Calculated properties

When orthorhombic AlSbO4 (#65) is calculated with HSE, the calculated smallest valence-to-conduction band separation at the same k-point is 3.82 eV and the calculated Eg (with SOC) is 3.82 eV.
When monoclinic LuZn3Hf3F21 (#15) is calculated with r²SCAN, the average volume per atom is 16 Å³/atom.
We ran r²SCAN on monoclinic LaBiHf2O7 (#9) and found that its heat of formation is -3.3 eV atom⁻¹.
When orthorhombic VOF2 (#63) is calculated with r²SCAN+U+rVV10, the calculated VBM–CBM gap is 2.7 eV.
We ran r²SCAN on tetragonal Ni4Zn3Al (#139) (spin-orbit: if heavy) and found that its line resistivity at 8 nm linewidth and 300 K (square cross-section, r2SCAN with any spin-orbit coupling correction) is 10.9 μΩ-cm.
When monoclinic Fe2Sb4C2O5F24 (#5) is calculated with a learned potential, on a structure that the potential relaxed and DFT didn't, the mean atomic volume of the structure optimised with a machine-learned potential and not with DFT is 18.00 Å³/atom, the formation energy from a machine-learning potential on its own relaxed structure without DFT relaxation is -2.190 eV atom⁻¹ and the MLIP energy above competing phases (MLIP-relaxed structure, no DFT relaxation) is 31 meV atom⁻¹.
We ran r²SCAN on the (11-21) trigonal Sc3Ni2AuSnSb2 surface (#156) (no spin) and found that its surface energy γ is 1.5 J m⁻².
We ran r²SCAN on the (211) cubic Co3CuN surface (#221) and found that its surface energy γ is 2.1 J m⁻².
We ran r²SCAN on the (0001) rhombohedral RbSn2P2 surface (#166) and found that its surface energy γ is 0.5 J m⁻².
We ran Boltzmann equation in PET-OMat, on a structure that the potential relaxed and DFT didn't on monoclinic ThV2O6 (#12) (temperature: 300) and found that its MLIP-BTE ⟨κ_lat⟩ at 300 K is 5.31 W/m·K, its maximum directional lattice thermal conductivity κ_lat at T = 300 K (BTE with MLIP force constants) is 6.13 W/m·K, its smallest eigenvalue of κ_lat (ML potential, phonon BTE, T = 300 K) is 3.98 W/m·K, its ratio of maximum to minimum directional lattice thermal conductivity at 300 K from the Boltzmann transport equation with a machine learning interatomic potential is 1.54, its MLIP-BTE average κ_lat at 300 K with no isotope scattering is 5.31 W/m·K and its average phonon linewidth-to-frequency ratio at 300 K from the Boltzmann transport equation with a machine-learned interatomic potential is 3.09 %.
We ran r²SCAN+rVV10 on the (010) surface of CsYAgTe3 (Cmcm) and found that its surface energy γ is 0.3 J m⁻².
When tetragonal ZnGa2SiN4 (#82) is calculated with HSE, the average volume per atom is 11 Å³/atom.
We ran HSE on perrierite-type Sr4Ti5Si4O22 (#12) and found that its calculated VBM–CBM gap is 3.6 eV.
We ran r²SCAN+rVV10 on orthorhombic Ir4TeSe5 (#18) and found that its density is 11.34 g cm⁻³, its decomposition energy ΔEd (compound minus competing phases) is 80 meV atom⁻¹ and its cohesive energy of the solid is 4.92 eV atom⁻¹.
When Sr3Ta6Si4O26 (P-62m) is calculated with r²SCANh, the calculated smallest valence-to-conduction band separation at the same k-point is 4.57 eV, the density is 5.94 g cm⁻³ and the decomposition energy ΔEd (compound minus competing phases) is 3 meV atom⁻¹.
We ran r²SCAN on the (010) orthorhombic CoNiPt surface (#40) and found that its work function Φ is 5.0 eV.
We ran r²SCAN on monoclinic CaLaO(O2)F (#8) and found that its heat of formation is -3.0 eV atom⁻¹.
When orthorhombic Ge13Se3 (#63) (temperature: 300) is calculated with r²SCAN (remark: without scattering by electrons), the average lattice thermal conductivity κL at 300 K without isotope scattering (Boltzmann transport equation, r2SCAN) is 6.46 W/m·K.
We ran r²SCAN on the (1-10) surface of Ba2Sc2SnS6 (P-1) and found that its surface energy γ is 0.5 J m⁻².
We ran r²SCAN+rVV10 on the (01-12) trigonal SnSb2 surface (#164) and found that its work function Φ is 4.5 eV.
We ran r²SCAN on cubic Zr4ON3 (#221) and found that its net spin moment is 0.0 μ_B/atom.
We ran r²SCAN+U on the (112) orthorhombic BaLu2MnO5 surface (#62) and found that its surface energy γ is 1.1 J m⁻².
We ran G0W0@r²SCAN on MoOF4 (P4/n) (gap: G0W0) and found that its calculated G0W0 direct quasiparticle gap is 7.32 eV.
We ran r²SCAN on monoclinic Lu6C2O2N (#12) and found that its density is 11.20 g cm⁻³, its decomposition energy ΔEd (compound minus competing phases) is 5 meV atom⁻¹, its cohesive energy of the solid is 6.54 eV atom⁻¹ and its total density of states (TDOS) at EF is 0.19 per eV per atom.